Task: estimate the HSE06 result for NbOF3 (Cmcm).
Answer: computed least direct gap 4.04 eV and computed band gap with spin-orbit coupling 4.03 eV

Q: What does HSE06 give for KAlH₂ (Cmcm)?
A: The computed least direct gap is 1.77 eV and the computed band gap with spin-orbit coupling is 1.77 eV.

Q: What does r²SCAN give for CsIn3 (I-4m2)?
A: The computed least direct gap is 0.32 eV.

Task: estimate the HSE06 result for SrCaSn(PO4)2 (P21/m).
Answer: computed least direct gap 5.60 eV, computed band gap with spin-orbit coupling 5.58 eV and computed least direct gap with spin-orbit coupling 5.58 eV

Task: estimate the HSE06 result for C₁₂H₂₁ClN₂O (P1̄).
Answer: computed least direct gap 5.08 eV and computed band gap with spin-orbit coupling 5.06 eV

Task: estimate the HSE06 result for CeGe₂O₆ (C2/c).
Answer: computed least direct gap 3.98 eV and computed band gap with spin-orbit coupling 3.87 eV

Task: estimate the HSE06 result for Li₇O₂Cl₃ (I4/mmm).
Answer: computed least direct gap 6.86 eV and computed band gap with spin-orbit coupling 6.57 eV

Task: estimate the HSE06 result for alpha-zirconium oxyphosphate.
Answer: computed least direct gap 6.23 eV and computed band gap with spin-orbit coupling 6.05 eV

Task: estimate the HSE06 result for BaYAuSe₂S (Cmcm).
Answer: computed least direct gap 2.35 eV, computed band gap with spin-orbit coupling 1.93 eV and computed least direct gap with spin-orbit coupling 2.31 eV

Task: estimate the HSE06 result for C4H2Cl2N4O2 (C2/c).
Answer: computed least direct gap 3.57 eV and computed band gap with spin-orbit coupling 3.50 eV

Q: What does HSE06 give for orthorhombic yttrium orthoaluminate?
A: The computed least direct gap is 7.36 eV and the computed band gap with spin-orbit coupling is 7.34 eV.

Q: What does HSE06 give for In₂CrF₆ (P1̄)?
A: The computed least direct gap is 2.68 eV.

Q: What does r2SCAN+U+rVV10 give for Na₂Ni(C₅O₅)₂·6H₂O (P1̄)?
A: The computed least direct gap is 2.08 eV.

Q: What does HSE06 give for EuLu2Te4 (P2/m)?
A: The computed least direct gap is 0.82 eV.

Q: What does HSE06 give for C₇H₁₄N₄O₃ (P1̄)?
A: The computed least direct gap is 4.36 eV and the computed band gap with spin-orbit coupling is 4.34 eV.

Q: What does HSE06 give for Rb₃CdCr₂Cl₉ (P3̄m1)?
A: The computed least direct gap is 1.46 eV.